First-principles data

formula; case; theory; remark; result
SiH3N(CH3)2 adsorbed on Ni-terminated δ-Ni2Si(100) (axes b < a < c); -; rev-vdW-DF2; some starts fell apart, so it may be short-lived; longest Si-H bond length in the adsorbate 1.76 Å
Si3H8 adsorbed on Si-terminated tetragonal WSi2(112) precovered with 9.6 Si per nm²; 1.24 nm² cell; rev-vdW-DF2; -; "longest Si-H bond length in the adsorbate 1.51 Å; silicon–silicon bond length in the adsorbate 2.35 Å"
SiH2N(CH3)2 adsorbed on Si/Ti-terminated C54-TiSi2(131) (axes a < b < c); -; rev-vdW-DF2; -; longest Si-H bond length in the adsorbate 1.67 Å